ZrTiSi2O8 (space group P-4m2)
functional: SevenNet-l3i5 (machine-learned potential)
mean atomic volume: 22.5 A^3/atom